Computed values

Q: What does PET-OMAD-S (machine-learned potential) give for Al2As2GaP in P3m1?
A: The C44 is 33.44 GPa, the Poisson's ratio (Voigt–Reuss–Hill average) is 0.272, the Vickers hardness (empirical model) is 5.780 GPa, the v_L (polycrystal) is 5.643 km s⁻¹, the S-wave velocity of the polycrystalline material is 3.160 km s⁻¹ and the Debye temperature Θ_D from the average sound velocity is 373.8 K.

Task: estimate the r2SCAN+D3(BJ) result for BaGeSrZn in R3m.
Answer: electronic density of states near the Fermi level (within about 0.2 eV) 0.396 states/eV per atom and Fermi-surface average of v_F 2.621 10⁵ m/s

Q: What does hybrid DFT (HSE06) give for Ag2In in Cmcm (biaxially strained by +1.5% in the (001) plane, cell otherwise fixed) (remark: without LO-TO splitting)?
A: The top zone-centre optical mode is 146 cm⁻¹.

Q: What does r2SCAN+SOC give for fluorite-type CrO2 in Fm-3m?
A: The net magnetic moment μ is 0.7 μ_B/atom.
Measurements on CrO2 (rutile, P42/mnm) find a saturation moment per atom of 0.69 μB.

Q: What does SOGGA give for TiFeIrIn in F-43m?
A: The cell volume per atom is 14 A^3/atom.

Q: What does DFT (PBEsol) give for CdSnSiO5 in C2/c (-2.4% uniaxial strain along [001])?
A: The energy difference ΔE with respect to the unstrained lattice is 3.786 meV atom⁻¹ and the axial stress under uniaxial loading (tensile positive) is -4.187 GPa.

Task: estimate the DFT (PBEsol) result for Cd2LaPt2 in I4/mmm (fixed LaPt2Sn2 cell) (remark: doubtful).
Answer: c-axis Drude plasma frequency 4.270 eV

Task: estimate the OFR2 result for NiRu2W in I4/mmm.
Answer: electronic density of states near the Fermi level (within about 0.2 eV) 1.073 states/eV per atom and Fermi-surface average of v_F 3.916 10⁵ m/s

Task: estimate the DFT (PBEsol) result for Mg4ZnSe5 in I4/m.
Answer: one-third of the trace of the high-frequency dielectric tensor 7.776 and mean long-wavelength refractive index 2.788

Task: estimate the PET-OMAD-S (machine-learned potential) result for AgNaS in P63/mmc.
Answer: formation energy from the elements -0.6 eV per atom

Task: estimate the LDA (VWN) result for caesium lead bromide in R-3c.
Answer: calculated E_g^dir 1.850 eV

Q: What does PET-OMat-S (machine-learned potential) give for Br2HK in R-3m (uniaxial [1-100] strain of -2.4%)?
A: The lowest zone-center optical phonon frequency (negative if imaginary) is 50.91 cm⁻¹.